When NiAs-type BaO [P63/mmc] (+0.5% isotropic strain within the (0001) plane) is calculated with PBE+D3(BJ), the calculated energy band gap is 2.41 eV. Experimentally, unstrained BaO (phase not stated) has a band gap of 3.8 eV (123 to 303 K).
When zinc-blende CdTe [F-43m] is calculated with HSE06@PBE, the calculated energy band gap is 1.35 eV. Experimentally, it has a band gap of 1.4 eV (p-type electrode).
When ordered In0.5Al0.5P0.5As0.5 [R3m] (-1% isotropic strain within the (0001) plane) is calculated with HSE06@PBE, the calculated energy band gap is 1.50 eV.
We ran r2SCAN on Ge2SbTa [R3m] (+1% isotropic strain within the (0001) plane) and found that its calculated energy band gap is 0.00 eV.
We ran PBEsol on Au2CoRh [C2/m] (in the unit cell of RhCoPt2) and found that its calculated energy band gap is 0.00 eV.
We ran PBEsol+D3(BJ) on Li2AgAl [F-43m] (on the lattice of Li2AgSn) and found that its calculated energy band gap is 0.00 eV.
When Mn2FePd3 [Cmmm] (+5.4% shear strain between [100] and [001]) is calculated with PBEsol, the calculated energy band gap is 0.00 eV.
We ran PBEsol+D3 on SiSe2 [P63/mmc] and found that its calculated energy band gap is 0.00 eV. When SiSe2 (phase not stated) is measured, the band gap is 2.4 eV.
We ran PBE on CNbSiW [R3m] and found that its calculated energy band gap is 0.00 eV.
We ran LAK on Sn4Te5Zn [I4/mmm] and found that its calculated energy band gap is 0.00 eV.
We ran LDA on MoReS2Se2 [P-6m2] and found that its calculated energy band gap is 0.00 eV.
When MgZnSe2 [P3m1] is calculated with LDA, the calculated energy band gap is 1.73 eV.
We ran PBE0 on CdRbSb [P4/nmm] (+1.2% isotropic strain within the (001) plane) and found that its calculated energy band gap is 0.00 eV.
When h-BN-type MgO is calculated with HSE06, the calculated energy band gap is 4.83 eV. Measurements on MgO (Fm-3m) find a band gap of 7.83 eV.
We ran PBE on 3C-CSi (at p = 10 GPa) and found that its calculated energy band gap is 1.33 eV. Experimentally, CSi (3C, F-43m) at ambient pressure has a band gap of 2.2 eV (bulk).
When Cl6Cs3Ga [Fm-3m] is calculated with HSE06@PBE, the calculated energy band gap is 5.20 eV.